With DFT-PBEsol, we obtain for Nb3Co2Mo2 (space group R-3m, #166) (remark: without LO-TO splitting) a highest optical phonon frequency at Γ of 256 cm^-1.
With HSE12s, we obtain for CuAl8 (space group I4/mmm) (remark: without LO-TO splitting) a highest optical phonon frequency at Γ of 310 cm^-1.
Calculations on ScAsO3 (space group R3m, #160) with MACE-MPA-0 (machine-learned potential) (remark: without LO-TO splitting) yield a highest optical phonon frequency at Γ of 696 cm^-1.
Calculations on Si3C2Sn (space group P3m1) with MACE-MPA-0 (machine-learned potential) (remark: without LO-TO splitting) yield a highest optical phonon frequency at Γ of 712 cm^-1.
Calculations on C6H2B2Cl2O4 (space group P-1, #2) with rVV10 (remark: without LO-TO splitting) yield a highest optical phonon frequency at Γ of 3165 cm^-1.
Calculations on C10H6B2F4N4 (space group C2/m, #12) (under 2 GPa) with rVV10 (remark: without LO-TO splitting) yield a highest optical phonon frequency at Γ of 3404 cm^-1.
With SevenNet-l3i5 (machine-learned potential), we obtain for ScTi2Cr3 (space group P4/mmm, #123) (remark: not the ground state; without LO-TO splitting) a highest optical phonon frequency at Γ of 246 cm^-1.
With SevenNet-0 (machine-learned potential), we obtain for Fe3Se4 (space group Fd-3m) (remark: not the ground state; without LO-TO splitting) a highest optical phonon frequency at Γ of 250 cm^-1.
Calculations on Nb7Mo (space group I4/mmm) with HSEsol (remark: without LO-TO splitting) yield a highest optical phonon frequency at Γ of 237 cm^-1.
Calculations on Ca2RuNbO6 (space group C2/m, #12) with MACE-MPA-0 (machine-learned potential) (remark: without LO-TO splitting) yield a highest optical phonon frequency at Γ of 706 cm^-1.
With MACE-MPA-0 (machine-learned potential), we obtain for Ru4CoAl5 (space group P4/mmm) (remark: without LO-TO splitting) a highest optical phonon frequency at Γ of 331 cm^-1.
Calculations on PbSn4Te5 (space group C2/m, #12) with PET-OMat-S (machine-learned potential) (remark: without LO-TO splitting) yield a highest optical phonon frequency at Γ of 111 cm^-1.
With GFN1-xTB (tight binding), we obtain for W4PdGaS8 (space group F-43m, #216) (remark: without LO-TO splitting) a highest optical phonon frequency at Γ of 589 cm^-1.
Calculations on PtCu3Al3 (space group R3m, #160) with PET-MAD-S 1.6 (machine-learned potential) (remark: without LO-TO splitting) yield a highest optical phonon frequency at Γ of 388 cm^-1.
With MACE-MPA-0 (machine-learned potential), we obtain for CsMg3CdAs3 (space group Pmm2) (remark: without LO-TO splitting) a highest optical phonon frequency at Γ of 273 cm^-1.
With DFT-r2SCAN, we obtain for α-NbO2 (space group I41/a) (+2.4% shear strain between [001] and [110]) (remark: without LO-TO splitting) a highest optical phonon frequency at Γ of 778 cm^-1.